Calculated properties

With r2SCAN+rVV10, we obtain for H2 adsorbed on amorphous Si3N4 with 4.3 NH2 and 4.3 NH per nm², carrying the product of Mo(PhEt)2 → Mo(PhEt)* + PhEt (1.16 nm² cell) (remark: one patch of a glass that a learned potential made; the precursor's own reaction is doubtful; the slab has a lower form) a minimum adsorbate–surface H–H distance of 2.22 Å and a net charge of the adsorbed molecule by Bader charge analysis of 0.00 e. With r2SCAN + a Boltzmann size-effect model, we obtain for hcp Mg (P63/mmc) ((10-10) top surface, current in that plane and perpendicular to [-12-10], single crystal with fully diffuse surfaces) (remark: not checked against measurements) a ρ(295 K) of a square wire, w = h = 5 nm of 19.2 micro-ohm cm, a ρ(295 K) of a square wire, w = h = 10 nm of 11.4 micro-ohm cm and a ρ(295 K) of a square wire, w = h = 20 nm of 7.46 micro-ohm cm. Calculations on adsorbed SiBrI3 on silicon-terminated MoSi2(10-11) (hexagonal polymorph) with rev-vdW-DF2 (remark: this method missed its lab check) yield an adsorption energy ΔE_ads (exothermic negative) of -0.73 eV and a formation energy w.r.t. HBr(g) + SiH4(g) + HI(g) + H2(g) of -3.47 eV. Calculations on Al(N(CH3)2)2Cl* → Al(N(CH3)2)2* + Cl* on the Al-terminated Al3Ta(110) surface with RPBE//rev-vdW-DF2 (remark: this method puts whole depositions too far uphill) yield a ΔE of reaction with adsorbates at infinite separation of 0.43 eV. Calculations on interstitial F in amorphous In-Ga-Zn oxide (In:Ga:Zn = 1:3:2) (charge -1, as a fluoride ion, with F bonded to Zn at 1.97 Å, Zn at 2.03 Å, Zn at 2.15 Å) with r²SCAN (remark: a learned potential made the glass) yield a highest defect-mode frequency in the harmonic, fixed-host approximation of 434 1/cm and a net Bader charge of that fluorine atom of -0.80 e. With r2SCAN+rVV10, we obtain for vacancy-compensated Be-doped Pca2₁ Hf0.5Zr0.5O2, Be on 3.12% of cation sites and vacancies on 1.56% of O sites ((111) film at 0% biaxial strain, one quasi-random Zr16Hf15BeO63 cell) a mean Bader charge on Be atoms of 1.76 e, a mean Bader charge on Hf atoms of 2.73 e, a mean Bader charge on Zr atoms of 2.69 e and a mean Bader charge on O atoms of -1.36 e. Calculations on the isolated neutral Rb–Cd diatomic system (lowest electronic state found, relative to the separate atoms) with scalar-relativistic Hartree-Fock (remark: not checked against measurements) yield a pair potential V(r) at r = 2.2 Å of 4.707 eV, a pair potential V(r) at r = 2.4 Å of 2.990 eV, a pair potential V(r) at r = 2.6 Å of 1.922 eV, a pair potential V(r) at r = 2.8 Å of 1.237 eV, a pair potential V(r) at r = 3 Å of 0.791 eV and a pair potential V(r) at r = 3.25 Å of 0.449 eV. Calculations on an In atom (bonded to 5 O; 3.59 Å from the defect) at an O vacancy (charge +2; the missing O was bonded to 3 In and 1 Ga; nearest metals Ga at 1.6 Å, In at 2.1 Å, In at 2.5 Å, In at 2.8 Å and In at 3.3 Å) in amorphous In-Ga-Zn-O (In:Ga:Zn = 4:1:1) with r²SCAN (remark: not checked against measurements; a learned potential made the glass; without the cell's charged background, about 0.2 eV higher per unit of positive charge; with the core hole its sign may differ) yield an initial-state contribution to the In 1s binding energy shift from the average over In atoms in the defect-free film of 0.18 eV and a change in the atom's initial-state In 1s binding energy on introducing the defect of -0.32 eV.